Relaxed structures from a DFT study of the etch step CHF3(g) → CF2 (on 2 Si) + F (on 1 Si) + H (on 1 Si), with the surface's Si-Si parted (CHF3 breaking its C-F bond) on bare Si(111), with adatoms and rest atoms (2×2)

They can include metastable forms and reference structures, such as a clean host or a free molecule. Learned potentials proposed many of the starting structures, and made any amorphous part.

A slab (CF3H13Si75), relaxed in r2SCAN+rVV10 with the first 36 atoms held:
92
Lattice="13.3149 0 0 -6.6574 11.531 0 0 0 27.5" pbc="T T F"
H 2.221 0.004 6
H 8.894 0.004 6.002
H 5.542 1.939 6.002
H 12.199 1.91 6.002
H 2.236 3.848 6.002
H 8.879 3.847 6
H -1.115 5.782 6.002
H 5.541 5.754 6.002
H -4.421 7.691 6.002
H 2.221 7.691 6
H -1.116 9.598 6.002
H 5.543 9.626 6.002
Si 2.219 0 7.497
Si 8.877 0 7.497
Si -1.11 1.922 7.497
Si 5.548 1.922 7.497
Si 2.219 3.844 7.497
Si 8.877 3.844 7.497
Si -1.11 5.766 7.497
Si 5.548 5.766 7.497
Si -4.438 7.687 7.497
Si 2.219 7.687 7.497
Si -1.11 9.609 7.497
Si 5.548 9.609 7.497
Si 0 0 8.282
Si 6.657 0 8.282
Si 3.329 1.922 8.282
Si 9.986 1.922 8.282
Si 0 3.844 8.282
Si 6.657 3.844 8.282
Si -3.329 5.766 8.282
Si 3.329 5.766 8.282
Si 0 7.687 8.282
Si 6.657 7.687 8.282
Si -3.329 9.609 8.282
Si 3.329 9.609 8.282
Si 0.072 0.002 10.625
Si 3.293 1.862 10.625
Si 9.952 1.985 10.626
Si 6.728 3.846 10.626
Si 9.951 5.705 10.626
Si 3.294 5.828 10.626
Si 0.07 7.688 10.624
Si 3.296 9.55 10.624
Si -3.363 9.672 10.626
Si 6.657 0.006 10.665
Si 0 3.845 10.667
Si 6.659 7.689 10.667
Si 11.097 0.002 11.065
Si 4.438 3.844 11.067
Si -2.22 7.688 11.065
Si 4.454 0.002 11.518
Si 1.102 1.937 11.518
Si 7.76 1.912 11.518
Si -2.203 3.845 11.518
Si 1.103 5.754 11.517
Si 7.76 5.781 11.519
Si 4.455 7.689 11.516
Si 1.102 9.626 11.505
Si 7.761 9.598 11.518
Si 11.103 0.005 13.332
Si 4.446 3.848 13.335
Si -2.216 7.689 13.332
Si 4.298 0.005 13.921
Si 1.185 1.801 13.922
Si 7.839 2.048 13.923
Si 10.953 3.847 13.922
Si 7.843 5.644 13.923
Si 1.179 5.887 13.921
Si 4.304 7.692 13.92
Si 1.182 9.494 13.901
Si -5.473 9.736 13.922
Si 8.988 0.005 14.437
Si 12.154 1.832 14.449
Si -4.326 7.69 14.45
Si -1.162 9.52 14.437
Si 5.497 2.017 14.451
Si 2.332 3.845 14.45
Si 5.498 5.674 14.452
Si -1.164 5.861 14.451
Si 5.498 9.707 14.45
Si 2.223 0.003 15.033
Si 8.878 3.844 15.034
Si 2.219 7.695 15.012
Si 11.093 0.002 15.731
Si 4.441 3.843 15.734
Si -2.212 7.696 15.732
F 0.069 11.343 16.985
H 1.124 9.628 17.084
C 0.682 10.396 17.726
F -0.23 9.866 18.546
F 1.619 10.999 18.464

A slab (CF3H13Si75), relaxed in r2SCAN+rVV10 with the first 36 atoms held:
92
Lattice="13.3149 0 0 -6.6574 11.531 0 0 0 27.5" pbc="T T F"
H 2.221 0.004 6
H 8.894 0.004 6.002
H 5.542 1.939 6.002
H 12.199 1.91 6.002
H 2.236 3.848 6.002
H 8.879 3.847 6
H -1.115 5.782 6.002
H 5.541 5.754 6.002
H -4.421 7.691 6.002
H 2.221 7.691 6
H -1.116 9.598 6.002
H 5.543 9.626 6.002
Si 2.219 0 7.497
Si 8.877 0 7.497
Si -1.11 1.922 7.497
Si 5.548 1.922 7.497
Si 2.219 3.844 7.497
Si 8.877 3.844 7.497
Si -1.11 5.766 7.497
Si 5.548 5.766 7.497
Si -4.438 7.687 7.497
Si 2.219 7.687 7.497
Si -1.11 9.609 7.497
Si 5.548 9.609 7.497
Si 0 0 8.282
Si 6.657 0 8.282
Si 3.329 1.922 8.282
Si 9.986 1.922 8.282
Si 0 3.844 8.282
Si 6.657 3.844 8.282
Si -3.329 5.766 8.282
Si 3.329 5.766 8.282
Si 0 7.687 8.282
Si 6.657 7.687 8.282
Si -3.329 9.609 8.282
Si 3.329 9.609 8.282
Si 0.07 0.004 10.624
Si 3.295 1.863 10.626
Si 9.952 1.985 10.626
Si 6.729 3.845 10.626
Si 9.951 5.705 10.626
Si 3.294 5.828 10.626
Si 0.072 7.689 10.626
Si 3.294 9.549 10.626
Si -3.361 9.672 10.624
Si 6.659 0.002 10.667
Si 0.001 3.846 10.667
Si 6.657 7.686 10.665
Si 11.096 0.001 11.064
Si 4.439 3.845 11.067
Si -2.218 7.688 11.065
Si 4.455 0.002 11.516
Si 1.103 1.938 11.516
Si 7.761 1.91 11.519
Si -2.202 3.845 11.518
Si 1.103 5.754 11.519
Si 7.76 5.78 11.518
Si 4.454 7.689 11.518
Si 1.103 9.624 11.518
Si 7.76 9.596 11.504
Si 11.098 0.012 13.332
Si 4.442 3.852 13.335
Si -2.21 7.696 13.332
Si 4.304 0.005 13.92
Si 1.18 1.808 13.92
Si 7.841 2.05 13.923
Si 10.953 3.85 13.922
Si 7.841 5.646 13.921
Si 1.183 5.894 13.923
Si 4.298 7.692 13.922
Si 1.186 9.489 13.922
Si -5.477 9.732 13.901
Si 8.988 0.004 14.45
Si -1.162 5.864 14.449
Si -4.327 7.69 14.438
Si 5.494 9.707 14.437
Si 12.152 1.835 14.451
Si 5.496 2.022 14.451
Si 2.332 3.849 14.451
Si 5.498 5.679 14.45
Si -1.159 9.52 14.451
Si 2.218 0 15.011
Si 8.878 3.849 15.034
Si 2.223 7.691 15.034
Si 4.443 3.852 15.733
Si -2.224 7.692 15.731
Si 4.445 11.53 15.731
F 6.766 7.902 17.008
H -5.545 9.647 17.092
C 7.336 8.881 17.742
F 8.274 8.321 18.511
F 6.392 9.403 18.532

A slab (CF3H13Si75), relaxed in r2SCAN+rVV10 with the first 36 atoms held:
92
Lattice="13.3149 0 0 -6.6574 11.531 0 0 0 27.5" pbc="T T F"
H 2.221 0.004 6
H 8.894 0.004 6.002
H 5.542 1.939 6.002
H 12.199 1.91 6.002
H 2.236 3.848 6.002
H 8.879 3.847 6
H -1.115 5.782 6.002
H 5.541 5.754 6.002
H -4.421 7.691 6.002
H 2.221 7.691 6
H -1.116 9.598 6.002
H 5.543 9.626 6.002
Si 2.219 0 7.497
Si 8.877 0 7.497
Si -1.11 1.922 7.497
Si 5.548 1.922 7.497
Si 2.219 3.844 7.497
Si 8.877 3.844 7.497
Si -1.11 5.766 7.497
Si 5.548 5.766 7.497
Si -4.438 7.687 7.497
Si 2.219 7.687 7.497
Si -1.11 9.609 7.497
Si 5.548 9.609 7.497
Si 0 0 8.282
Si 6.657 0 8.282
Si 3.329 1.922 8.282
Si 9.986 1.922 8.282
Si 0 3.844 8.282
Si 6.657 3.844 8.282
Si -3.329 5.766 8.282
Si 3.329 5.766 8.282
Si 0 7.687 8.282
Si 6.657 7.687 8.282
Si -3.329 9.609 8.282
Si 3.329 9.609 8.282
Si 0.072 0.002 10.626
Si 3.294 1.862 10.625
Si 9.952 1.985 10.626
Si 6.729 3.846 10.626
Si 9.952 5.705 10.625
Si 3.294 5.828 10.626
Si 0.072 7.689 10.625
Si 3.294 9.549 10.625
Si -3.363 9.672 10.625
Si 6.658 0.002 10.667
Si 0.001 3.846 10.667
Si 6.659 7.69 10.667
Si 11.096 0.001 11.063
Si 4.439 3.845 11.063
Si -2.219 7.688 11.063
Si 4.455 0.002 11.516
Si 1.103 1.937 11.517
Si 7.76 1.911 11.517
Si -2.203 3.845 11.518
Si 1.103 5.754 11.518
Si 7.76 5.781 11.516
Si 4.455 7.689 11.516
Si 1.102 9.624 11.516
Si 7.76 9.598 11.517
Si 11.098 0.007 13.331
Si 4.443 3.852 13.331
Si -2.218 7.698 13.33
Si 4.296 0.006 13.92
Si 1.183 1.803 13.921
Si 7.84 2.049 13.92
Si 10.955 3.849 13.921
Si 7.842 5.646 13.919
Si 1.182 5.892 13.921
Si 4.296 7.692 13.92
Si 1.184 9.489 13.919
Si -5.475 9.737 13.921
Si 8.986 0.003 14.446
Si 12.154 1.833 14.443
Si 5.495 2.02 14.446
Si 2.33 3.847 14.442
Si 5.497 5.678 14.446
Si -1.163 5.865 14.442
Si -4.328 7.692 14.447
Si -1.161 9.522 14.447
Si 5.495 9.707 14.446
Si 2.22 0.005 15.032
Si 8.879 3.848 15.031
Si 2.22 7.69 15.031
Si 11.099 0.007 15.728
Si 4.436 3.848 15.728
Si -2.215 7.687 15.727
F 0.597 2.771 17.386
F 0.622 4.942 17.417
F -1.269 3.877 17.458
C -0.003 3.857 17.892
H 0.031 3.84 18.982
